Relaxed structures from a DFT study of interstitial B at the C core of the basal 30° Shockley partial in SiC (P63mc)

They can include metastable forms and reference structures, such as a clean host or a free molecule. Learned potentials proposed many of the starting structures, and made any amorphous part.

The defect in the dipole's cell (BC448Si448, net moment 1 μB), relaxed in r2SCAN:
897
Lattice="19.1785 -20.1684 -0.681 18.2296 20.1684 0.7312 0 0 12.3107" pbc="T T T"
Si 20.816 -2.199 0.133
C 15.384 -0.332 0.083
Si 11.856 0.268 0.133
C 17.271 -17.958 0.19
Si 20.84 -17.335 0.192
C 20.89 -15.444 0.247
C 20.896 -5.352 0.242
Si 19.104 -4.728 0.23
C 19.051 -2.834 0.159
C 24.432 -2.799 0.185
Si 15.482 -2.221 0.193
Si 26.208 -2.137 0.197
C 15.553 -15.436 0.284
Si 19.114 -14.81 0.258
C 19.142 -12.914 0.29
C 24.499 -12.921 0.313
Si 15.585 -12.289 0.324
Si 20.925 -12.288 0.29
C 15.593 -10.405 0.324
C 20.932 -10.397 0.302
Si 17.369 -9.772 0.302
Si 22.713 -9.76 0.323
C 17.361 -7.879 0.284
C 22.706 -7.859 0.317
Si 15.581 -7.261 0.3
Si 20.918 -7.243 0.284
C 15.56 -5.375 0.272
Si 13.777 -4.755 0.313
Si 24.473 -4.695 0.278
C 13.731 -2.862 0.274
C 13.806 -12.905 0.364
C 10.258 -10.393 0.427
C 26.287 -10.4 0.384
Si 12.037 -9.775 0.376
C 12.034 -7.894 0.357
Si 10.255 -7.282 0.417
Si 26.285 -7.209 0.392
C 10.253 -5.409 0.427
C 26.281 -5.298 0.358
Si 10.24 -2.334 0.441
C 10.228 -0.495 0.363
Si 28.071 -9.765 0.45
C 28.067 -7.853 0.477
Si 8.479 -4.792 0.508
Si 29.896 -4.698 0.543
C 31.674 -5.35 0.596
C 8.477 -2.919 0.57
C 29.94 -2.801 0.603
Si 5.018 -2.226 0.642
C 3.232 -2.841 0.661
Si 31.754 -2.191 0.689
C 5.13 -0.326 0.719
C 31.88 -0.297 0.835
Si 3.353 0.311 0.758
Si 8.664 0.302 0.827
Si 35.423 0.321 0.835
Si 30.142 0.344 0.909
C 3.435 2.201 0.868
Si 7.04 2.81 0.944
C 8.83 2.152 1.013
C 30.202 2.242 1.025
Si 33.74 2.845 0.96
C 7.085 4.699 0.997
Si 5.299 5.346 0.964
Si 7.111 7.865 1.04
Si 28.48 2.97 1.142
Si 10.697 5.298 1.122
Si 32.018 5.373 1.069
C 10.689 7.213 1.123
C 28.491 4.826 1.163
Si 26.71 5.419 1.24
C 26.709 7.296 1.232
Si 12.473 7.854 1.205
Si 28.488 7.903 1.172
C 12.464 9.755 1.215
Si 24.927 10.397 1.227
C 24.93 12.278 1.223
Si 12.473 12.924 1.247
C 24.998 2.252 1.315
C 12.496 4.684 1.258
C 23.182 4.752 1.322
Si 16.077 5.349 1.327
Si 21.404 5.372 1.342
C 16.052 7.246 1.283
C 21.384 7.264 1.309
Si 17.828 7.876 1.304
Si 23.154 7.895 1.284
C 17.818 9.765 1.292
C 23.15 9.775 1.266
Si 14.249 10.39 1.261
Si 19.597 10.398 1.292
C 14.253 12.291 1.281
C 19.604 12.292 1.298
Si 17.828 12.915 1.307
Si 23.161 12.907 1.269
C 17.854 14.805 1.338
C 23.178 14.791 1.299
Si 16.082 15.438 1.337
Si 21.415 15.432 1.335
Si 25.073 0.352 1.437
C 14.34 2.187 1.425
C 19.705 2.215 1.428
Si 12.521 2.786 1.356
Si 17.917 2.836 1.427
Si 23.223 2.864 1.371
C 17.865 4.725 1.358
C 16.134 17.334 1.398
Si 17.925 17.964 1.414
C 23.342 -0.297 1.526
Si 19.805 0.32 1.533
C 18.006 19.859 1.491
C 18.056 -0.322 1.573
Si 14.476 0.292 1.617
C 19.934 -17.96 1.716
Si 18.168 -17.329 1.736
C 16.392 -2.847 1.731
C 21.729 -2.822 1.695
Si 18.148 -2.21 1.685
Si 23.5 -2.181 1.689
C 12.722 -0.359 1.726
C 18.216 -15.44 1.792
Si 16.447 -14.806 1.823
Si 21.79 -14.811 1.797
C 21.817 -12.913 1.828
Si 18.252 -12.29 1.833
C 18.26 -10.402 1.839
Si 20.038 -9.767 1.838
C 14.699 -7.887 1.848
C 20.031 -7.871 1.824
Si 18.247 -7.253 1.816
C 18.225 -5.365 1.781
C 23.582 -5.333 1.819
Si 16.44 -4.74 1.793
Si 21.781 -4.717 1.775
C 27.207 -2.72 1.816
Si 12.839 -2.246 1.823
C 16.472 -12.914 1.854
Si 12.924 -12.277 1.913
Si 23.605 -12.289 1.85
C 12.929 -10.4 1.906
C 23.609 -10.393 1.868
Si 14.704 -9.775 1.867
Si 25.393 -9.757 1.913
C 25.388 -7.846 1.92
Si 12.919 -7.275 1.885
Si 23.597 -7.228 1.861
C 12.906 -5.396 1.871
Si 27.191 -4.653 1.903
Si 9.365 -9.777 1.974
C 9.363 -7.901 1.961
Si 7.589 -7.283 2.024
Si 28.966 -7.222 2.033
Si 11.129 -4.785 1.963
C 11.098 -2.897 1.997
C 7.594 -5.41 2.051
C 28.976 -5.316 2.051
Si 5.836 -4.755 2.108
Si 7.645 -2.265 2.136
Si 29.052 -2.159 2.144
Si 32.582 -4.722 2.159
C 5.865 -2.861 2.17
C 32.633 -2.825 2.226
Si 2.353 -2.209 2.21
Si 34.432 -2.201 2.264
C 7.739 -0.364 2.269
C 2.435 -0.313 2.278
Si 0.675 0.318 2.307
Si 5.989 0.297 2.301
Si 27.635 0.549 2.347
C 34.521 -0.306 2.362
Si 32.763 0.329 2.4
C 6.114 2.185 2.447
Si 4.337 2.828 2.43
C 29.275 -0.293 2.454
C 32.846 2.219 2.494
C 4.391 4.719 2.487
Si 9.785 2.744 2.636
Si 31.093 2.86 2.565
C 9.791 4.655 2.63
C 31.126 4.749 2.614
Si 7.999 5.317 2.561
C 8.007 7.227 2.584
C 27.62 2.368 2.705
Si 29.37 5.417 2.694
C 29.377 7.293 2.703
Si 9.793 7.853 2.652
C 9.787 9.758 2.679
Si 11.57 10.395 2.745
Si 25.851 2.917 2.825
C 25.827 4.79 2.798
Si 13.396 5.33 2.799
Si 24.054 5.395 2.845
C 13.375 7.232 2.76
C 18.721 7.255 2.85
C 24.043 7.28 2.821
Si 15.155 7.866 2.81
Si 20.494 7.883 2.846
Si 25.818 7.901 2.777
C 15.144 9.76 2.806
C 20.486 9.77 2.829
C 25.815 9.775 2.759
Si 16.926 10.394 2.828
Si 22.262 10.401 2.809
C 11.57 12.302 2.771
C 16.932 12.291 2.841
C 22.268 12.289 2.81
Si 15.153 12.916 2.829
Si 20.496 12.914 2.838
C 11.604 2.134 2.896
C 22.356 2.229 2.93
C 15.191 4.714 2.867
C 20.527 4.735 2.893
Si 18.745 5.36 2.889
C 15.179 14.808 2.861
C 20.518 14.802 2.867
Si 18.751 15.436 2.885
C 18.798 17.331 2.942
C 26.054 -0.247 2.99
Si 22.445 0.335 3.046
C 17.04 2.206 2.976
Si 15.24 2.823 2.95
Si 20.576 2.847 2.952
C 15.423 -0.336 3.143
C 20.699 -0.311 3.092
Si 17.16 0.31 3.095
C 19.051 -2.834 3.239
Si 20.814 -2.199 3.213
C 17.27 -17.957 3.266
Si 20.831 -17.33 3.27
C 20.886 -15.44 3.325
Si 19.112 -14.808 3.336
C 15.568 -5.38 3.349
C 20.896 -5.353 3.321
Si 19.104 -4.729 3.308
C 13.757 -2.876 3.342
C 24.448 -2.786 3.262
Si 15.5 -2.225 3.264
Si 26.236 -2.117 3.28
Si 11.798 0.245 3.29
C 15.553 -15.435 3.361
C 13.807 -12.906 3.441
C 19.14 -12.913 3.368
C 24.499 -12.92 3.391
Si 15.585 -12.29 3.401
Si 20.924 -12.287 3.368
C 15.594 -10.406 3.4
C 20.932 -10.397 3.38
Si 17.37 -9.773 3.379
Si 22.713 -9.761 3.401
C 12.034 -7.899 3.435
C 17.364 -7.881 3.361
C 22.705 -7.861 3.395
Si 15.585 -7.264 3.377
Si 20.918 -7.243 3.362
C 26.283 -5.298 3.434
Si 13.789 -4.765 3.388
Si 24.479 -4.688 3.355
C 10.257 -10.393 3.505
C 26.287 -10.4 3.461
Si 12.037 -9.779 3.453
Si 28.071 -9.764 3.527
Si 10.252 -7.298 3.49
Si 26.285 -7.209 3.468
C 10.246 -5.434 3.501
C 28.067 -7.853 3.553
Si 8.477 -4.8 3.587
Si 29.894 -4.699 3.625
Si 10.236 -2.335 3.602
C 31.673 -5.349 3.674
C 8.474 -2.924 3.65
C 3.213 -2.846 3.737
C 29.937 -2.803 3.693
Si 4.988 -2.223 3.721
Si 31.749 -2.187 3.773
C 5.053 -0.326 3.799
Si 3.312 0.315 3.836
C 31.862 -0.293 3.932
Si 8.584 0.262 3.864
Si 35.424 0.321 3.91
C 3.421 2.205 3.946
Si 30.103 0.352 4.005
Si 7.031 2.808 4.024
Si 33.74 2.846 4.037
Si 5.297 5.348 4.042
C 10.214 -0.516 4.149
C 8.808 2.14 4.091
C 30.206 2.24 4.109
C 7.08 4.699 4.075
Si 32.018 5.373 4.146
Si 7.11 7.865 4.118
Si 28.475 2.926 4.229
C 28.486 4.801 4.245
Si 10.702 5.304 4.198
C 10.691 7.217 4.2
C 12.503 4.689 4.329
Si 26.712 5.413 4.319
C 26.709 7.292 4.309
Si 12.474 7.856 4.282
Si 28.487 7.904 4.25
C 12.465 9.756 4.293
C 23.149 9.774 4.343
Si 14.25 10.391 4.339
Si 24.926 10.396 4.305
C 24.928 12.276 4.301
Si 12.473 12.924 4.325
Si 23.158 12.905 4.345
C 24.998 2.261 4.39
Si 12.539 2.795 4.424
Si 23.223 2.865 4.447
C 17.865 4.725 4.437
C 23.181 4.753 4.399
Si 16.077 5.349 4.405
Si 21.404 5.372 4.42
C 16.052 7.246 4.361
C 21.383 7.264 4.387
Si 17.828 7.876 4.382
Si 23.153 7.894 4.361
C 17.818 9.765 4.369
Si 19.597 10.398 4.369
C 14.254 12.292 4.359
C 19.604 12.292 4.376
Si 17.828 12.915 4.385
C 17.853 14.805 4.415
C 23.171 14.789 4.374
Si 16.082 15.438 4.415
Si 21.408 15.429 4.412
Si 25.112 0.369 4.498
C 14.358 2.19 4.494
C 19.705 2.215 4.507
Si 17.917 2.835 4.506
C 16.133 17.334 4.475
Si 17.923 17.964 4.491
C 23.362 -0.289 4.587
Si 19.801 0.32 4.616
C 18.005 19.859 4.566
C 12.848 -0.371 4.749
C 18.051 -0.32 4.659
Si 14.54 0.294 4.663
C 19.928 -17.958 4.795
Si 18.164 -17.328 4.815
C 16.392 -2.846 4.814
C 21.733 -2.819 4.771
Si 18.148 -2.209 4.767
Si 23.505 -2.173 4.762
C 18.214 -15.439 4.87
Si 16.445 -14.805 4.901
Si 21.787 -14.808 4.874
C 16.47 -12.913 4.932
C 21.816 -12.911 4.906
Si 18.251 -12.289 4.912
Si 23.605 -12.29 4.928
C 18.26 -10.402 4.917
C 23.609 -10.393 4.947
Si 14.708 -9.78 4.945
Si 20.038 -9.767 4.916
C 14.707 -7.897 4.925
C 20.031 -7.871 4.903
Si 18.247 -7.253 4.895
Si 23.597 -7.228 4.937
C 12.93 -5.426 4.946
C 18.225 -5.365 4.86
C 23.583 -5.333 4.894
Si 16.441 -4.74 4.873
Si 21.783 -4.715 4.852
C 27.198 -2.73 4.897
Si 12.878 -2.268 4.883
Si 12.925 -12.277 4.991
C 12.93 -10.4 4.985
Si 25.393 -9.756 4.991
C 9.362 -7.902 5.042
C 25.388 -7.845 4.997
Si 12.931 -7.292 4.962
Si 11.155 -4.847 5.021
Si 27.189 -4.656 4.982
C 11.17 -3.017 5.025
Si 9.364 -9.778 5.054
Si 7.587 -7.284 5.102
Si 28.965 -7.223 5.111
C 7.588 -5.41 5.126
C 28.974 -5.32 5.129
Si 5.827 -4.76 5.183
Si 32.584 -4.723 5.236
C 5.838 -2.871 5.241
Si 7.599 -2.257 5.197
Si 29.023 -2.147 5.223
C 32.639 -2.827 5.302
Si 2.344 -2.209 5.29
Si 34.436 -2.201 5.341
C 7.599 -0.362 5.294
C 2.416 -0.312 5.364
C 34.531 -0.306 5.438
Si 0.663 0.319 5.389
Si 5.913 0.303 5.364
C 29.163 -0.263 5.515
Si 32.776 0.331 5.47
C 6.094 2.189 5.522
Si 4.327 2.835 5.507
C 32.85 2.22 5.572
Si 31.097 2.863 5.64
C 4.386 4.724 5.564
Si 8.003 5.315 5.635
Si 9.802 2.743 5.687
C 9.797 4.657 5.702
C 31.127 4.75 5.691
C 8.008 7.226 5.662
Si 9.794 7.855 5.729
C 27.591 2.372 5.778
Si 29.372 5.419 5.763
C 13.375 7.232 5.837
C 29.378 7.295 5.778
C 9.787 9.76 5.756
C 25.815 9.774 5.836
Si 11.57 10.395 5.822
C 11.57 12.302 5.849
C 10.24 -0.521 5.902
Si 25.837 2.927 5.9
C 15.191 4.714 5.947
C 25.822 4.796 5.878
Si 13.396 5.33 5.878
Si 24.05 5.399 5.923
C 18.721 7.255 5.928
C 24.041 7.282 5.899
Si 15.155 7.866 5.888
Si 20.494 7.883 5.924
Si 25.817 7.9 5.854
C 15.144 9.76 5.884
C 20.486 9.769 5.907
Si 16.926 10.394 5.906
Si 22.262 10.4 5.887
C 16.933 12.291 5.919
C 22.267 12.289 5.888
Si 15.154 12.916 5.907
Si 20.495 12.913 5.916
C 15.18 14.808 5.939
C 20.516 14.8 5.946
C 25.947 -0.285 6.046
C 11.638 2.155 5.954
C 22.36 2.229 6.008
Si 15.238 2.823 6.029
Si 20.578 2.846 6.031
C 20.528 4.735 5.971
Si 18.746 5.36 5.968
Si 18.748 15.435 5.964
C 18.793 17.33 6.021
Si 22.457 0.335 6.116
Si 27.59 0.553 6.141
C 17.037 2.206 6.057
C 15.405 -0.332 6.239
C 20.708 -0.311 6.169
Si 11.871 0.262 6.195
Si 17.15 0.311 6.186
C 17.27 -17.957 6.346
Si 20.829 -17.328 6.348
C 19.053 -2.833 6.318
C 24.432 -2.799 6.341
Si 15.496 -2.221 6.348
Si 20.817 -2.199 6.291
C 15.552 -15.435 6.44
C 20.884 -15.439 6.403
Si 19.111 -14.807 6.414
C 19.14 -12.912 6.446
Si 20.924 -12.287 6.446
C 17.364 -7.88 6.44
Si 20.918 -7.243 6.44
C 15.566 -5.378 6.428
C 20.897 -5.353 6.399
Si 19.105 -4.728 6.387
Si 24.473 -4.695 6.434
C 13.751 -2.868 6.429
Si 26.208 -2.137 6.352
C 13.806 -12.905 6.52
C 24.501 -12.923 6.468
Si 15.585 -12.289 6.48
C 15.593 -10.406 6.481
C 20.932 -10.396 6.458
C 26.287 -10.399 6.538
Si 12.037 -9.778 6.532
Si 17.369 -9.773 6.458
Si 22.713 -9.76 6.478
C 12.034 -7.898 6.513
C 22.706 -7.859 6.473
Si 15.584 -7.263 6.455
Si 26.285 -7.209 6.547
C 26.281 -5.298 6.514
Si 13.786 -4.761 6.467
Si 10.254 -2.331 6.492
C 10.257 -10.395 6.584
Si 28.071 -9.764 6.605
C 28.067 -7.853 6.632
Si 10.252 -7.295 6.572
C 10.247 -5.428 6.574
Si 8.48 -4.792 6.65
Si 29.896 -4.698 6.698
C 8.484 -2.911 6.686
Si 8.652 0.244 6.725
C 31.674 -5.349 6.751
C 3.21 -2.847 6.816
C 29.941 -2.801 6.758
Si 4.983 -2.224 6.798
Si 31.755 -2.191 6.844
C 5.032 -0.328 6.882
Si 3.301 0.316 6.921
C 31.882 -0.297 6.991
Si 35.422 0.321 6.994
C 3.416 2.207 7.024
Si 30.143 0.344 7.065
C 8.844 2.113 7.141
Si 7.045 2.792 7.087
Si 33.739 2.845 7.116
C 7.089 4.689 7.149
Si 5.301 5.343 7.117
C 30.203 2.242 7.18
Si 32.017 5.373 7.225
Si 7.111 7.866 7.194
Si 28.48 2.97 7.297
C 28.491 4.826 7.318
Si 10.703 5.309 7.272
C 10.691 7.22 7.277
Si 28.488 7.902 7.328
C 12.5 4.692 7.409
Si 26.71 5.418 7.396
C 16.052 7.246 7.439
C 26.708 7.295 7.387
Si 12.475 7.857 7.36
Si 23.153 7.894 7.44
C 12.466 9.757 7.371
C 17.818 9.765 7.447
C 23.149 9.774 7.421
Si 14.25 10.391 7.416
Si 19.597 10.398 7.448
Si 24.926 10.395 7.383
C 14.254 12.292 7.437
C 24.927 12.275 7.378
Si 12.473 12.924 7.403
Si 23.158 12.905 7.424
C 24.998 2.252 7.471
Si 12.532 2.796 7.502
Si 23.223 2.864 7.528
C 17.864 4.725 7.515
C 23.182 4.752 7.478
Si 16.076 5.349 7.484
Si 21.404 5.371 7.498
C 21.383 7.263 7.465
Si 17.828 7.876 7.46
C 19.604 12.292 7.455
Si 17.828 12.915 7.463
C 17.853 14.805 7.494
C 23.17 14.788 7.453
Si 16.082 15.438 7.494
Si 21.407 15.428 7.49
Si 25.073 0.352 7.593
C 14.344 2.191 7.574
C 19.704 2.215 7.585
Si 17.915 2.836 7.584
C 16.133 17.334 7.555
Si 17.922 17.964 7.572
C 18.053 -0.321 7.736
C 23.343 -0.297 7.683
Si 14.46 0.296 7.745
Si 19.803 0.32 7.694
C 18.004 19.859 7.653
Si 18.147 -2.21 7.845
Si 23.501 -2.181 7.845
C 12.69 -0.351 7.822
C 19.932 -17.959 7.875
Si 18.167 -17.329 7.894
C 18.216 -15.439 7.948
C 18.225 -5.364 7.937
Si 21.782 -4.717 7.932
C 16.391 -2.845 7.893
C 21.73 -2.822 7.852
Si 16.446 -14.806 7.979
Si 21.789 -14.811 7.95
C 16.471 -12.913 8.01
C 21.817 -12.913 7.983
Si 18.251 -12.289 7.99
Si 23.605 -12.289 8.004
C 18.26 -10.402 7.996
C 23.609 -10.393 8.023
Si 14.704 -9.774 8.023
Si 20.038 -9.766 7.994
C 14.698 -7.885 8.003
C 20.03 -7.871 7.98
Si 12.917 -7.272 8.039
Si 18.247 -7.252 7.973
Si 23.597 -7.228 8.016
C 12.903 -5.391 8.022
C 23.582 -5.333 7.975
Si 16.439 -4.739 7.95
C 27.207 -2.72 7.971
Si 12.831 -2.241 7.953
Si 12.924 -12.276 8.07
C 12.928 -10.4 8.063
Si 9.365 -9.776 8.132
Si 25.393 -9.756 8.068
C 9.363 -7.9 8.12
C 25.388 -7.845 8.075
Si 11.125 -4.776 8.087
Si 27.191 -4.653 8.059
C 11.089 -2.88 8.074
Si 7.589 -7.282 8.176
Si 28.966 -7.222 8.189
C 7.594 -5.409 8.195
C 28.976 -5.316 8.206
Si 5.835 -4.756 8.256
Si 32.582 -4.722 8.315
C 5.861 -2.863 8.308
Si 7.638 -2.266 8.251
Si 29.052 -2.159 8.299
C 7.708 -0.366 8.265
C 32.633 -2.825 8.383
Si 2.352 -2.209 8.372
Si 34.432 -2.201 8.421
Si 5.967 0.295 8.395
C 2.43 -0.313 8.455
C 34.522 -0.306 8.521
Si 0.672 0.319 8.475
Si 27.636 0.549 8.502
C 29.275 -0.293 8.609
Si 32.763 0.329 8.557
C 6.111 2.183 8.589
Si 4.335 2.829 8.579
C 4.39 4.719 8.64
C 32.846 2.219 8.651
Si 31.093 2.861 8.721
Si 8.001 5.32 8.709
C 8.007 7.229 8.738
Si 9.797 2.757 8.754
C 9.795 4.665 8.773
C 31.126 4.749 8.77
Si 29.37 5.417 8.85
Si 9.793 7.854 8.807
C 9.787 9.759 8.834
C 27.62 2.368 8.86
C 13.375 7.233 8.916
C 29.377 7.294 8.859
Si 25.818 7.901 8.933
C 25.816 9.775 8.914
Si 11.57 10.395 8.9
C 11.57 12.302 8.927
C 11.617 2.16 9.04
Si 25.852 2.917 8.98
C 15.189 4.713 9.024
C 20.526 4.735 9.049
C 25.827 4.79 8.954
Si 13.395 5.331 8.956
Si 18.745 5.36 9.046
Si 24.054 5.396 9
C 18.721 7.255 9.006
C 24.043 7.28 8.976
Si 15.154 7.867 8.966
Si 20.493 7.883 9.001
C 15.144 9.76 8.962
C 20.486 9.77 8.985
Si 16.926 10.394 8.984
Si 22.262 10.401 8.965
C 16.932 12.291 8.997
C 22.268 12.289 8.967
Si 15.153 12.916 8.985
Si 20.496 12.914 8.995
C 15.179 14.808 9.017
C 20.518 14.801 9.026
Si 18.751 15.436 9.043
C 26.055 -0.247 9.146
C 17.033 2.205 9.133
C 22.355 2.229 9.086
Si 15.234 2.821 9.107
Si 20.575 2.847 9.109
C 18.798 17.33 9.101
C 20.698 -0.312 9.25
Si 22.445 0.335 9.202
C 15.382 -0.332 9.298
Si 17.136 0.309 9.251
C 17.271 -17.957 9.423
Si 20.839 -17.334 9.425
C 19.049 -2.834 9.397
C 24.449 -2.786 9.417
Si 15.481 -2.221 9.418
Si 20.813 -2.199 9.37
Si 26.236 -2.117 9.436
Si 11.793 0.272 9.367
C 15.554 -15.435 9.517
C 20.89 -15.443 9.48
Si 19.114 -14.809 9.492
C 19.142 -12.914 9.523
C 24.498 -12.918 9.546
Si 20.925 -12.288 9.524
C 20.932 -10.397 9.535
Si 17.368 -9.771 9.535
C 17.361 -7.879 9.517
Si 15.581 -7.26 9.532
Si 20.917 -7.243 9.518
C 15.559 -5.374 9.503
C 20.895 -5.353 9.477
Si 13.777 -4.754 9.542
Si 19.103 -4.728 9.465
Si 24.479 -4.688 9.511
C 13.73 -2.861 9.493
C 13.807 -12.905 9.597
Si 15.585 -12.288 9.557
C 15.593 -10.404 9.556
C 26.288 -10.4 9.617
Si 12.037 -9.775 9.608
Si 22.713 -9.761 9.556
C 12.034 -7.893 9.59
C 22.705 -7.861 9.551
Si 10.255 -7.282 9.644
Si 26.285 -7.209 9.624
C 10.251 -5.409 9.647
C 26.283 -5.298 9.59
C 10.257 -10.391 9.662
Si 28.071 -9.765 9.683
C 28.067 -7.853 9.709
Si 8.476 -4.797 9.728
Si 10.216 -2.318 9.673
Si 8.573 0.362 9.74
C 31.673 -5.35 9.83
Si 29.894 -4.699 9.781
C 8.466 -2.929 9.763
C 29.936 -2.803 9.849
C 10.168 -0.478 9.798
C 3.231 -2.842 9.893
Si 5.017 -2.226 9.877
Si 31.749 -2.187 9.929
C 5.123 -0.327 9.96
Si 3.349 0.311 9.999
C 31.861 -0.293 10.087
Si 35.425 0.321 10.07
C 3.434 2.201 10.102
Si 30.103 0.352 10.16
C 8.804 2.173 10.201
Si 7.03 2.826 10.16
Si 33.74 2.845 10.193
C 7.079 4.709 10.225
Si 5.296 5.351 10.195
C 30.205 2.24 10.264
Si 32.019 5.374 10.302
Si 7.11 7.866 10.272
Si 28.475 2.927 10.384
C 28.486 4.801 10.4
Si 10.7 5.302 10.353
C 10.689 7.216 10.356
Si 12.473 7.855 10.439
Si 28.488 7.905 10.406
C 12.465 9.755 10.449
C 24.998 2.261 10.545
C 12.5 4.692 10.488
Si 26.712 5.414 10.474
C 16.051 7.245 10.517
C 21.384 7.264 10.542
C 26.71 7.293 10.465
Si 17.828 7.875 10.537
Si 23.154 7.895 10.517
C 17.818 9.765 10.525
C 23.15 9.775 10.499
Si 14.249 10.391 10.494
Si 19.597 10.398 10.525
Si 24.927 10.398 10.461
C 14.254 12.292 10.514
C 19.604 12.292 10.533
C 24.93 12.28 10.456
Si 12.473 12.924 10.481
Si 17.829 12.915 10.541
Si 23.161 12.907 10.501
C 23.178 14.791 10.53
Si 12.53 2.797 10.582
Si 23.223 2.865 10.602
C 17.863 4.724 10.592
C 23.182 4.753 10.555
Si 16.075 5.347 10.561
Si 21.404 5.372 10.575
C 17.854 14.805 10.572
Si 16.083 15.438 10.571
Si 21.415 15.431 10.567
C 16.135 17.334 10.632
Si 17.925 17.963 10.65
C 23.362 -0.289 10.742
Si 25.112 0.369 10.653
C 14.346 2.191 10.653
C 19.701 2.215 10.663
Si 17.912 2.834 10.662
C 18.006 19.859 10.73
C 18.038 -0.321 10.811
Si 14.488 0.294 10.828
Si 19.793 0.319 10.77
C 21.734 -2.82 10.926
Si 18.139 -2.21 10.921
Si 23.505 -2.173 10.917
C 12.762 -0.355 10.914
C 19.937 -17.961 10.951
Si 18.169 -17.331 10.971
C 18.217 -15.441 11.025
Si 21.792 -14.813 11.029
C 18.221 -5.363 11.015
C 23.583 -5.333 11.049
Si 16.433 -4.737 11.028
Si 21.783 -4.715 11.007
C 16.378 -2.843 10.968
Si 12.843 -2.248 11.04
Si 16.447 -14.806 11.056
C 16.471 -12.913 11.087
C 21.818 -12.915 11.061
Si 12.925 -12.275 11.146
Si 18.252 -12.29 11.067
Si 23.605 -12.289 11.083
C 12.929 -10.398 11.14
C 18.259 -10.402 11.073
C 23.609 -10.393 11.102
Si 14.705 -9.775 11.1
Si 20.038 -9.767 11.071
Si 25.393 -9.756 11.146
C 14.701 -7.889 11.081
C 20.029 -7.871 11.058
Si 12.924 -7.278 11.117
Si 18.245 -7.252 11.05
Si 23.597 -7.228 11.092
C 12.914 -5.405 11.101
Si 27.189 -4.657 11.137
C 27.198 -2.731 11.052
Si 9.367 -9.771 11.209
C 9.367 -7.891 11.197
C 25.388 -7.845 11.152
Si 11.14 -4.8 11.177
C 11.124 -2.944 11.183
Si 7.591 -7.279 11.257
Si 28.965 -7.224 11.267
C 7.598 -5.406 11.28
C 28.974 -5.32 11.285
Si 5.838 -4.755 11.338
Si 7.669 -2.278 11.343
B 9.59 -0.586 11.275
Si 32.584 -4.723 11.391
C 5.873 -2.866 11.396
Si 2.361 -2.21 11.447
Si 29.023 -2.147 11.378
C 7.832 -0.363 11.416
C 32.638 -2.828 11.458
Si 34.435 -2.201 11.497
C 2.447 -0.314 11.523
Si 0.681 0.317 11.547
Si 6.039 0.304 11.505
C 34.529 -0.306 11.594
Si 32.775 0.33 11.625
C 29.162 -0.263 11.67
C 6.13 2.188 11.673
C 32.849 2.22 11.727
Si 4.344 2.825 11.66
C 4.394 4.717 11.718
Si 9.79 2.733 11.842
Si 31.097 2.863 11.795
C 31.127 4.75 11.846
Si 8 5.317 11.79
C 8.007 7.227 11.817
C 27.591 2.372 11.933
C 9.79 4.649 11.855
Si 29.372 5.42 11.919
C 29.378 7.295 11.933
Si 9.793 7.853 11.885
C 9.787 9.758 11.912
C 25.822 4.797 12.033
Si 13.393 5.328 12.036
C 13.374 7.231 11.995
Si 15.154 7.866 12.044
Si 25.818 7.903 12.009
C 15.144 9.759 12.039
C 25.817 9.778 11.991
Si 11.57 10.394 11.978
Si 22.263 10.401 12.042
C 11.57 12.302 12.005
C 22.269 12.291 12.044
C 11.621 2.15 12.115
Si 25.837 2.928 12.055
C 15.188 4.712 12.104
C 20.528 4.735 12.126
Si 18.746 5.36 12.122
Si 24.051 5.399 12.078
C 18.721 7.255 12.083
C 24.042 7.283 12.054
Si 20.494 7.884 12.079
C 20.487 9.77 12.062
Si 16.926 10.394 12.061
C 16.932 12.291 12.075
Si 15.154 12.915 12.063
Si 20.497 12.915 12.071
C 15.18 14.807 12.094
C 20.521 14.803 12.102
Si 18.753 15.437 12.12
C 25.947 -0.285 12.201
C 17.032 2.205 12.213
C 22.359 2.229 12.162
Si 15.231 2.82 12.187
Si 20.577 2.846 12.185
C 18.803 17.332 12.177
C 20.706 -0.312 12.321
Si 17.137 0.309 12.338
Si 22.456 0.335 12.269
Si 27.59 0.553 12.296
